According to r²SCAN+rVV10, a-GeSbTeSe (atomic ratio Ge:Sb:Te:Se = 20:22:27:31) (remark: a learned potential made the glass) has a harmonic phonon specific heat at 100 K of 0.193 J/g·K, a harmonic phonon specific heat at 150 K of 0.219 J/g·K, a harmonic phonon specific heat at 200 K of 0.231 J/g·K, a harmonic phonon specific heat at 250 K of 0.237 J/g·K, a harmonic phonon specific heat at 300 K of 0.240 J/g·K and a harmonic phonon specific heat at 400 K of 0.244 J/g·K.

At the r²SCAN+rVV10 level, a-SiTe (remark: a learned potential made the glass) shows a harmonic phonon specific heat at 500 K of 0.307 J/g·K and a harmonic phonon specific heat at 600 K of 0.311 J/g·K.

At the r²SCAN+rVV10 level, a-Si–Ca–O–N (26.7 at.% Si, 13.8 at.% Ca, 44 at.% O and 15.5 at.% N) (remark: a learned potential made the glass) shows a harmonic phonon specific heat at 500 K of 0.915 J/g·K and a harmonic phonon specific heat at 600 K of 0.967 J/g·K.

At the r²SCAN+rVV10 level, a-Hf–Mg–O (27.3 at.% Hf, 9.1 at.% Mg and 63.6 at.% O) (remark: a learned potential made the glass) shows a harmonic phonon specific heat at 500 K of 0.365 J/g·K and a harmonic phonon specific heat at 600 K of 0.377 J/g·K.

At the r²SCAN+rVV10 level, a-Sn–Ga–In–O (24.9 at.% Sn, 7.4 at.% Ga, 2.8 at.% In and 65 at.% O) (remark: a learned potential made the glass) shows a harmonic phonon specific heat at 100 K of 0.160 J/g·K, a harmonic phonon specific heat at 150 K of 0.241 J/g·K, a harmonic phonon specific heat at 200 K of 0.305 J/g·K, a harmonic phonon specific heat at 250 K of 0.353 J/g·K, a harmonic phonon specific heat at 300 K of 0.388 J/g·K and a harmonic phonon specific heat at 400 K of 0.434 J/g·K.

At the r²SCAN+rVV10 level, amorphous Ta89Y11 oxide (remark: a learned potential made the glass) shows a harmonic phonon specific heat at 500 K of 0.356 J/g·K and a harmonic phonon specific heat at 600 K of 0.369 J/g·K.

According to r2SCAN, FeCoP metallic glass (atomic ratio Fe:Co:P = 85:5:10) (remark: a learned potential made the glass; some cells are partly ordered) has a harmonic phonon specific heat at 100 K of 0.243 J/g·K, a harmonic phonon specific heat at 150 K of 0.336 J/g·K, a harmonic phonon specific heat at 200 K of 0.384 J/g·K, a harmonic phonon specific heat at 250 K of 0.410 J/g·K, a harmonic phonon specific heat at 300 K of 0.426 J/g·K and a harmonic phonon specific heat at 400 K of 0.444 J/g·K.

According to r2SCAN, CoTaSi metallic glass (atomic ratio Co:Ta:Si = 71:18:11) (remark: a learned potential made the glass) has a harmonic phonon specific heat at 500 K of 0.311 J/g·K and a harmonic phonon specific heat at 600 K of 0.314 J/g·K.

At the r2SCAN level, FeScB metallic glass (atomic ratio Fe:Sc:B = 56:13:31) (remark: a learned potential made the glass) shows a harmonic phonon specific heat at 100 K of 0.237 J/g·K, a harmonic phonon specific heat at 150 K of 0.350 J/g·K, a harmonic phonon specific heat at 200 K of 0.424 J/g·K, a harmonic phonon specific heat at 250 K of 0.473 J/g·K, a harmonic phonon specific heat at 300 K of 0.507 J/g·K and a harmonic phonon specific heat at 400 K of 0.548 J/g·K.

According to r²SCAN+rVV10, a-Hf–Al–Zr–Ti–O (20.7 at.% Hf, 6.5 at.% Al, 5.5 at.% Zr, 1.7 at.% Ti and 65.6 at.% O) (remark: a learned potential made the glass) has a harmonic phonon specific heat at 100 K of 0.131 J/g·K, a harmonic phonon specific heat at 150 K of 0.201 J/g·K, a harmonic phonon specific heat at 200 K of 0.258 J/g·K, a harmonic phonon specific heat at 250 K of 0.302 J/g·K, a harmonic phonon specific heat at 300 K of 0.334 J/g·K and a harmonic phonon specific heat at 400 K of 0.376 J/g·K.

At the r²SCAN+rVV10 level, a-Si–P–O (31.4 at.% Si, 1.7 at.% P and 66.9 at.% O) (remark: a learned potential made the glass) shows a harmonic phonon specific heat at 100 K of 0.258 J/g·K, a harmonic phonon specific heat at 150 K of 0.407 J/g·K, a harmonic phonon specific heat at 200 K of 0.533 J/g·K, a harmonic phonon specific heat at 250 K of 0.640 J/g·K, a harmonic phonon specific heat at 300 K of 0.731 J/g·K and a harmonic phonon specific heat at 400 K of 0.872 J/g·K.

At the r²SCAN+rVV10 level, amorphous Al45B27Si23Ba5 oxide (remark: a learned potential made the glass; the cells have voids) shows a harmonic phonon specific heat at 500 K of 0.941 J/g·K and a harmonic phonon specific heat at 600 K of 1.00 J/g·K.

At the r²SCAN+rVV10 level, a-GeAsS (atomic ratio Ge:As:S = 26:39:35) (remark: a learned potential made the glass) shows a harmonic phonon specific heat at 500 K of 0.407 J/g·K and a harmonic phonon specific heat at 600 K of 0.411 J/g·K.

At the r²SCAN+rVV10 level, amorphous Zr72Zn28 oxide (remark: a learned potential made the glass) shows a harmonic phonon specific heat at 100 K of 0.190 J/g·K, a harmonic phonon specific heat at 150 K of 0.292 J/g·K, a harmonic phonon specific heat at 200 K of 0.371 J/g·K, a harmonic phonon specific heat at 250 K of 0.428 J/g·K, a harmonic phonon specific heat at 300 K of 0.469 J/g·K and a harmonic phonon specific heat at 400 K of 0.520 J/g·K.

According to r²SCAN+rVV10, amorphous Sn45In42Zn13 oxide (remark: a learned potential made the glass) has a harmonic phonon specific heat at 100 K of 0.167 J/g·K, a harmonic phonon specific heat at 150 K of 0.243 J/g·K, a harmonic phonon specific heat at 200 K of 0.302 J/g·K, a harmonic phonon specific heat at 250 K of 0.345 J/g·K, a harmonic phonon specific heat at 300 K of 0.377 J/g·K and a harmonic phonon specific heat at 400 K of 0.416 J/g·K.

At the r²SCAN+rVV10 level, a-Si–P–La–O (25.9 at.% Si, 4 at.% P, 3.3 at.% La and 66.8 at.% O) (remark: a learned potential made the glass) shows a harmonic phonon specific heat at 100 K of 0.243 J/g·K, a harmonic phonon specific heat at 150 K of 0.370 J/g·K, a harmonic phonon specific heat at 200 K of 0.476 J/g·K, a harmonic phonon specific heat at 250 K of 0.564 J/g·K, a harmonic phonon specific heat at 300 K of 0.638 J/g·K and a harmonic phonon specific heat at 400 K of 0.752 J/g·K.

At the r²SCAN+rVV10 level, a-Y–Lu–Hf–O (20.4 at.% Y, 10.4 at.% Lu, 7.7 at.% Hf and 61.5 at.% O) (remark: a learned potential made the glass) shows a harmonic phonon specific heat at 500 K of 0.382 J/g·K and a harmonic phonon specific heat at 600 K of 0.392 J/g·K.

At the r²SCAN+rVV10 level, a-Si–K–B–O (21.9 at.% Si, 12.1 at.% K, 6.5 at.% B and 59.5 at.% O) (remark: a learned potential made the glass) shows a harmonic phonon specific heat at 500 K of 0.948 J/g·K and a harmonic phonon specific heat at 600 K of 1.00 J/g·K.

According to r²SCAN+rVV10, a-Si–La–O–N (26 at.% Si, 14 at.% La, 34.2 at.% O and 25.8 at.% N) (remark: a learned potential made the glass) has a harmonic phonon specific heat at 100 K of 0.178 J/g·K, a harmonic phonon specific heat at 150 K of 0.268 J/g·K, a harmonic phonon specific heat at 200 K of 0.344 J/g·K, a harmonic phonon specific heat at 250 K of 0.406 J/g·K, a harmonic phonon specific heat at 300 K of 0.456 J/g·K and a harmonic phonon specific heat at 400 K of 0.529 J/g·K.

According to r²SCAN+rVV10, amorphous Zr65Ba19Ti16 oxide (remark: a learned potential made the glass) has a harmonic phonon specific heat at 100 K of 0.186 J/g·K, a harmonic phonon specific heat at 150 K of 0.280 J/g·K, a harmonic phonon specific heat at 200 K of 0.353 J/g·K, a harmonic phonon specific heat at 250 K of 0.405 J/g·K, a harmonic phonon specific heat at 300 K of 0.443 J/g·K and a harmonic phonon specific heat at 400 K of 0.491 J/g·K.

At the r²SCAN+rVV10 level, a-GaGeTeSe (atomic ratio Ga:Ge:Te:Se = 20:34:30:16) (remark: a learned potential made the glass) shows a harmonic phonon specific heat at 500 K of 0.274 J/g·K and a harmonic phonon specific heat at 600 K of 0.275 J/g·K.

According to r2SCAN, CoFeB metallic glass (atomic ratio Co:Fe:B = 59:31:10) (remark: a learned potential made the glass) has a harmonic phonon specific heat at 500 K of 0.449 J/g·K and a harmonic phonon specific heat at 600 K of 0.455 J/g·K.

At the r²SCAN+rVV10 level, amorphous Ge31Sb16Se53 (remark: a learned potential made the glass) shows a harmonic phonon specific heat at 100 K of 0.215 J/g·K, a harmonic phonon specific heat at 150 K of 0.253 J/g·K, a harmonic phonon specific heat at 200 K of 0.270 J/g·K, a harmonic phonon specific heat at 250 K of 0.279 J/g·K, a harmonic phonon specific heat at 300 K of 0.284 J/g·K and a harmonic phonon specific heat at 400 K of 0.290 J/g·K.

According to r2SCAN, FeTiB metallic glass (atomic ratio Fe:Ti:B = 62:12:26) (remark: a learned potential made the glass) has a harmonic phonon specific heat at 100 K of 0.234 J/g·K, a harmonic phonon specific heat at 150 K of 0.341 J/g·K, a harmonic phonon specific heat at 200 K of 0.410 J/g·K, a harmonic phonon specific heat at 250 K of 0.454 J/g·K, a harmonic phonon specific heat at 300 K of 0.484 J/g·K and a harmonic phonon specific heat at 400 K of 0.519 J/g·K.

According to r²SCAN+rVV10, a-Sn–Zn–Al–In–O (18.7 at.% Sn, 9.9 at.% Zn, 6.9 at.% Al, 2.7 at.% In and 61.8 at.% O) (remark: a learned potential made the glass) has a harmonic phonon specific heat at 100 K of 0.176 J/g·K, a harmonic phonon specific heat at 150 K of 0.264 J/g·K, a harmonic phonon specific heat at 200 K of 0.335 J/g·K, a harmonic phonon specific heat at 250 K of 0.388 J/g·K, a harmonic phonon specific heat at 300 K of 0.428 J/g·K and a harmonic phonon specific heat at 400 K of 0.479 J/g·K.

According to r2SCAN, FeNiP metallic glass (atomic ratio Fe:Ni:P = 46:30:24) (remark: a learned potential made the glass) has a harmonic phonon specific heat at 500 K of 0.474 J/g·K and a harmonic phonon specific heat at 600 K of 0.479 J/g·K.

According to r²SCAN+rVV10, a-Si–Mg–O–N (27.3 at.% Si, 16.7 at.% Mg, 25.2 at.% O and 30.8 at.% N) (remark: a learned potential made the glass) has a harmonic phonon specific heat at 500 K of 1.00 J/g·K and a harmonic phonon specific heat at 600 K of 1.06 J/g·K.

According to r²SCAN+rVV10, a-GaSeS (atomic ratio Ga:Se:S = 9:82:9) (remark: a learned potential made the glass) has a harmonic phonon specific heat at 500 K of 0.331 J/g·K and a harmonic phonon specific heat at 600 K of 0.333 J/g·K.

At the r²SCAN+rVV10 level, amorphous Ge41As21Te22Se16 (remark: a learned potential made the glass) shows a harmonic phonon specific heat at 500 K of 0.284 J/g·K and a harmonic phonon specific heat at 600 K of 0.286 J/g·K.

At the r²SCAN+rVV10 level, a-GaGeTeSe (atomic ratio Ga:Ge:Te:Se = 28:29:26:17) (remark: a learned potential made the glass) shows a harmonic phonon specific heat at 100 K of 0.201 J/g·K, a harmonic phonon specific heat at 150 K of 0.240 J/g·K, a harmonic phonon specific heat at 200 K of 0.258 J/g·K, a harmonic phonon specific heat at 250 K of 0.267 J/g·K, a harmonic phonon specific heat at 300 K of 0.273 J/g·K and a harmonic phonon specific heat at 400 K of 0.278 J/g·K.

According to r²SCAN+rVV10, a-Si–P–Al–O (23.6 at.% Si, 5 at.% P, 4.7 at.% Al and 66.7 at.% O) (remark: a learned potential made the glass; the cells have voids) has a harmonic phonon specific heat at 100 K of 0.262 J/g·K, a harmonic phonon specific heat at 150 K of 0.413 J/g·K, a harmonic phonon specific heat at 200 K of 0.540 J/g·K, a harmonic phonon specific heat at 250 K of 0.647 J/g·K, a harmonic phonon specific heat at 300 K of 0.737 J/g·K and a harmonic phonon specific heat at 400 K of 0.875 J/g·K.

At the r2SCAN level, FeCoBP metallic glass (atomic ratio Fe:Co:B:P = 51:12:26:11) (remark: a learned potential made the glass) shows a harmonic phonon specific heat at 500 K of 0.551 J/g·K and a harmonic phonon specific heat at 600 K of 0.564 J/g·K.